Computed values

crystal  space group  theory  V/N [A^3/atom]
CeFeO3  Pnma  PBE  12.0
CsYCdTe3  R3m, rhombohedral  r2SCAN  38.5